First-principles data

YGa6Al (P4/mmm, no. 123) was studied in r2SCAN meta-GGA, where its unscreened free-electron (Drude) plasma energy equals 6.54 eV, its unscreened plasma energy (minimum over polarisation directions) equals 6.35 eV, its lowest plasmon energy equals 14.09 eV, its −ε′/ε″ (633 nm) equals 1.1, its solar absorptivity of the opaque material equals 19 % and its daylight transmission at 10 nm thickness equals 9 %.

Ta2NbCr (P4/mmm, no. 123) was studied in r2SCAN meta-GGA, where its unscreened free-electron (Drude) plasma energy equals 6.43 eV, its unscreened plasma energy (minimum over polarisation directions) equals 4.76 eV, its lowest plasmon energy equals 21.70 eV, its −ε′/ε″ (633 nm) equals 0.10, its solar absorptivity of the opaque material equals 35 % and its daylight transmission at 10 nm thickness equals 22 %.

Pt12CuIn3 (P4/mmm) was studied in r2SCAN meta-GGA, where its unscreened free-electron (Drude) plasma energy equals 4.15 eV, its unscreened plasma energy (minimum over polarisation directions) equals 3.47 eV, its lowest plasmon energy equals 23.00 eV, its −ε′/ε″ (633 nm) equals 0.26, its solar absorptivity of the opaque material equals 34 % and its daylight transmission at 10 nm thickness equals 17 %.

Within r2SCAN meta-GGA, TiW5 (Cmmm) is found to have an unscreened free-electron (Drude) plasma energy of 5.91 eV, an unscreened plasma energy (minimum over polarisation directions) of 5.43 eV, a lowest plasmon energy of 10.49 eV, a −ε′/ε″ (633 nm) of 0.06, a solar absorptivity of the opaque material of 37 % and a daylight transmission at 10 nm thickness of 19 %.

Pt5GeSb (P4/mmm, no. 123) was studied in r2SCAN meta-GGA, where its unscreened free-electron (Drude) plasma energy equals 4.41 eV, its unscreened plasma energy (minimum over polarisation directions) equals 4.07 eV, its lowest plasmon energy equals 15.18 eV, its solar absorptivity of the opaque material equals 40 %, its daylight transmission at 10 nm thickness equals 13 % and its spectral width of the indefinite-permittivity range equals 0.00 eV.

Within r2SCAN meta-GGA, Mg3Rh2AuIn3 (P-62m, no. 189) is found to have an unscreened free-electron (Drude) plasma energy of 4.51 eV, an unscreened plasma energy (minimum over polarisation directions) of 4.05 eV, a lowest plasmon energy of 11.99 eV, a −ε′/ε″ (633 nm) of 0.11, a solar absorptivity of the opaque material of 39 % and a daylight transmission at 10 nm thickness of 31 %.

La6InGa5 (Immm) was studied in r2SCAN meta-GGA, where its unscreened free-electron (Drude) plasma energy equals 3.22 eV, its unscreened plasma energy (minimum over polarisation directions) equals 3.13 eV, its lowest plasmon energy equals 12.32 eV, its −ε′/ε″ (633 nm) equals 0.10, its solar absorptivity of the opaque material equals 37 % and its daylight transmission at 10 nm thickness equals 18 %.

Within r2SCAN meta-GGA, Ni8Pt (I4/mmm) is found to have an unscreened free-electron (Drude) plasma energy of 6.77 eV, an unscreened plasma energy (minimum over polarisation directions) of 6.67 eV, a −ε′/ε″ (633 nm) of 0.69, a solar absorptivity of the opaque material of 26 %, a daylight transmission at 10 nm thickness of 19 % and a spectral width of the indefinite-permittivity range of 0.00 eV.

Ag2Au6Ge (Cmmm, no. 65) was studied in r2SCAN meta-GGA, where its unscreened free-electron (Drude) plasma energy equals 6.64 eV, its unscreened plasma energy (minimum over polarisation directions) equals 5.82 eV, its −ε′/ε″ (633 nm) equals 2.1, its solar absorptivity of the opaque material equals 22 %, its daylight transmission at 10 nm thickness equals 37 % and its spectral width of the indefinite-permittivity range equals 0.00 eV.

Within r2SCAN+rVV10, Ca3Pt (Cmcm, no. 63) is found to have an unscreened free-electron (Drude) plasma energy of 2.66 eV, an unscreened plasma energy (minimum over polarisation directions) of 2.13 eV, a lowest plasmon energy of 9.43 eV, a −ε′/ε″ (633 nm) of 0.87, a solar absorptivity of the opaque material of 37 % and a daylight transmission at 10 nm thickness of 49 %.

Within r2SCAN meta-GGA, Cu8TeS5 (F-43m, no. 216) is found to have an unscreened free-electron (Drude) plasma energy of 1.92 eV, a lowest plasmon energy of 1.81 eV, a spectral width of the transmission window above the plasmon of 0.00 eV, a solar absorptivity of the opaque material of 55 %, a daylight transmission at 10 nm thickness of 78 % and an average interband ε₂ between 800 and 2500 nm of 26.

Y2Zn3Ga5 (Ibam, no. 72) was studied in r2SCAN meta-GGA, where its unscreened free-electron (Drude) plasma energy equals 4.44 eV, its unscreened plasma energy (minimum over polarisation directions) equals 3.51 eV, its lowest plasmon energy equals 13.96 eV, its solar absorptivity of the opaque material equals 38 %, its daylight transmission at 10 nm thickness equals 14 % and its spectral width of the indefinite-permittivity range equals 0.00 eV.

Within r2SCAN meta-GGA, ZrInAl2 (P4/mmm, no. 123) is found to have an unscreened free-electron (Drude) plasma energy of 6.46 eV, an unscreened plasma energy (minimum over polarisation directions) of 6.39 eV, a lowest plasmon energy of 14.67 eV, a solar absorptivity of the opaque material of 39 %, a daylight transmission at 10 nm thickness of 26 % and a spectral width of the indefinite-permittivity range of 0.00 eV.

Within r2SCAN meta-GGA, Ni2RhZn3 (Cmmm, no. 65) is found to have an unscreened free-electron (Drude) plasma energy of 5.02 eV, an unscreened plasma energy (minimum over polarisation directions) of 4.52 eV, a lowest plasmon energy of 13.95 eV, a −ε′/ε″ (633 nm) of 0.31, a solar absorptivity of the opaque material of 39 % and a daylight transmission at 10 nm thickness of 27 %.

Within r2SCAN+rVV10, Hg2InCl (Cmcm, no. 63) is found to have an unscreened free-electron (Drude) plasma energy of 3.15 eV, an unscreened plasma energy (minimum over polarisation directions) of 0.99 eV, a lowest plasmon energy of 1.10 eV, a spectral width of the transmission window above the plasmon of 0.41 eV, a solar absorptivity of the opaque material of 53 % and a daylight transmission at 10 nm thickness of 16 %.

Within r2SCAN meta-GGA, Ca3Ir2Zn3 (Cmcm) is found to have an unscreened free-electron (Drude) plasma energy of 3.00 eV, an unscreened plasma energy (minimum over polarisation directions) of 2.48 eV, a lowest plasmon energy of 10.99 eV, a −ε′/ε″ (633 nm) of 0.20, a solar absorptivity of the opaque material of 43 % and a daylight transmission at 10 nm thickness of 27 %.

WB2 (R-3m, no. 166) was studied in r2SCAN meta-GGA, where its unscreened free-electron (Drude) plasma energy equals 6.80 eV, its unscreened plasma energy (minimum over polarisation directions) equals 6.14 eV, its −ε′/ε″ (633 nm) equals 0.19, its solar absorptivity of the opaque material equals 39 %, its daylight transmission at 10 nm thickness equals 33 % and its spectral width of the indefinite-permittivity range equals 0.00 eV.

Ca2RuRh3Si4 (P-4m2, no. 115) was studied in r2SCAN meta-GGA, where its unscreened free-electron (Drude) plasma energy equals 4.04 eV, its unscreened plasma energy (minimum over polarisation directions) equals 3.80 eV, its lowest plasmon energy equals 14.74 eV, its solar absorptivity of the opaque material equals 46 %, its daylight transmission at 10 nm thickness equals 30 % and its spectral width of the indefinite-permittivity range equals 0.00 eV.

Within r2SCAN+rVV10, GeI3Br4 (Amm2, no. 38) is found to have an unscreened free-electron (Drude) plasma energy of 2.53 eV, an unscreened plasma energy (minimum over polarisation directions) of 0.04 eV, a lowest plasmon energy of 2.07 eV, an interband transition threshold of 2.71 eV, a spectral width of the transmission window above the plasmon of 0.64 eV and a solar absorptivity of the opaque material of 67 %.

Pt12AgSb3 (P4/mmm) was studied in r2SCAN meta-GGA, where its unscreened free-electron (Drude) plasma energy equals 2.21 eV, its unscreened plasma energy (minimum over polarisation directions) equals 1.98 eV, its lowest plasmon energy equals 22.84 eV, its solar absorptivity of the opaque material equals 41 %, its daylight transmission at 10 nm thickness equals 11 % and its spectral width of the indefinite-permittivity range equals 0.00 eV.

Within r2SCAN meta-GGA, BaPd2Si2 (Cmcm, no. 63) is found to have an unscreened free-electron (Drude) plasma energy of 3.44 eV, an unscreened plasma energy (minimum over polarisation directions) of 3.07 eV, a lowest plasmon energy of 11.60 eV, a −ε′/ε″ (633 nm) of 0.03, a solar absorptivity of the opaque material of 52 % and a daylight transmission at 10 nm thickness of 34 %.

Within r2SCAN meta-GGA, Y2MgSn (P4/mmm, no. 123) is found to have an unscreened free-electron (Drude) plasma energy of 3.60 eV, an unscreened plasma energy (minimum over polarisation directions) of 3.00 eV, a lowest plasmon energy of 13.01 eV, a solar absorptivity of the opaque material of 49 %, a daylight transmission at 10 nm thickness of 29 % and a spectral width of the indefinite-permittivity range of 0.00 eV.

LaZn2Ga2 (P4/nmm, no. 129) was studied in r2SCAN meta-GGA, where its unscreened free-electron (Drude) plasma energy equals 5.07 eV, its unscreened plasma energy (minimum over polarisation directions) equals 4.33 eV, its lowest plasmon energy equals 13.35 eV, its solar absorptivity of the opaque material equals 40 %, its daylight transmission at 10 nm thickness equals 19 % and its spectral width of the indefinite-permittivity range equals 0.00 eV.

Within r2SCAN meta-GGA, Mg2Rh4AlSi (P4/mmm) is found to have an unscreened free-electron (Drude) plasma energy of 4.83 eV, an unscreened plasma energy (minimum over polarisation directions) of 4.67 eV, a lowest plasmon energy of 19.05 eV, a −ε′/ε″ (633 nm) of 0.05, a solar absorptivity of the opaque material of 45 % and a daylight transmission at 10 nm thickness of 27 %.

Within r2SCAN meta-GGA, HfOsAs (P-62m) is found to have an unscreened free-electron (Drude) plasma energy of 3.21 eV, an unscreened plasma energy (minimum over polarisation directions) of 2.23 eV, a lowest plasmon energy of 22.28 eV, a solar absorptivity of the opaque material of 48 %, a daylight transmission at 10 nm thickness of 22 % and a spectral width of the indefinite-permittivity range of 0.00 eV.

Within r2SCAN meta-GGA, La3Pt2Zn2Si4 (Immm, no. 71) is found to have an unscreened free-electron (Drude) plasma energy of 3.03 eV, an unscreened plasma energy (minimum over polarisation directions) of 2.32 eV, a lowest plasmon energy of 13.80 eV, a solar absorptivity of the opaque material of 48 %, a daylight transmission at 10 nm thickness of 24 % and a spectral width of the indefinite-permittivity range of 0.00 eV.

Within r2SCAN meta-GGA, ZrCuSi (I4/mmm, no. 139) is found to have an unscreened free-electron (Drude) plasma energy of 4.19 eV, an unscreened plasma energy (minimum over polarisation directions) of 3.99 eV, a lowest plasmon energy of 17.63 eV, a solar absorptivity of the opaque material of 50 %, a daylight transmission at 10 nm thickness of 23 % and a spectral width of the indefinite-permittivity range of 0.00 eV.

Within r2SCAN meta-GGA, BaIrAs2 (Cmcm, no. 63) is found to have an unscreened free-electron (Drude) plasma energy of 3.71 eV, an unscreened plasma energy (minimum over polarisation directions) of 2.95 eV, a lowest plasmon energy of 12.85 eV, a solar absorptivity of the opaque material of 48 %, a daylight transmission at 10 nm thickness of 33 % and a spectral width of the indefinite-permittivity range of 0.00 eV.

Within r2SCAN meta-GGA, Zr4AgN2 (Cmcm, no. 63) is found to have an unscreened free-electron (Drude) plasma energy of 2.91 eV, an unscreened plasma energy (minimum over polarisation directions) of 2.36 eV, a lowest plasmon energy of 15.27 eV, a solar absorptivity of the opaque material of 46 %, a daylight transmission at 10 nm thickness of 27 % and a spectral width of the indefinite-permittivity range of 0.00 eV.

Within r2SCAN meta-GGA, ErAu4 (I4/m, no. 87) is found to have an unscreened free-electron (Drude) plasma energy of 5.10 eV, a lowest plasmon energy of 11.64 eV, a −ε′/ε″ (633 nm) of 0.26, a solar absorptivity of the opaque material of 40 %, a daylight transmission at 10 nm thickness of 22 % and a spectral width of the indefinite-permittivity range of 0.00 eV.

Within r2SCAN meta-GGA, LaRuIrB2 (I-4m2, no. 119) is found to have an unscreened free-electron (Drude) plasma energy of 2.98 eV, an unscreened plasma energy (minimum over polarisation directions) of 2.77 eV, a lowest plasmon energy of 13.52 eV, a solar absorptivity of the opaque material of 56 %, a daylight transmission at 10 nm thickness of 32 % and a spectral width of the indefinite-permittivity range of 0.00 eV.

Within r2SCAN meta-GGA, Sc4RhAgGa2 (R-3m, no. 166) is found to have an unscreened free-electron (Drude) plasma energy of 4.07 eV, an unscreened plasma energy (minimum over polarisation directions) of 3.80 eV, a lowest plasmon energy of 13.20 eV, a solar absorptivity of the opaque material of 47 %, a daylight transmission at 10 nm thickness of 36 % and a spectral width of the indefinite-permittivity range of 0.00 eV.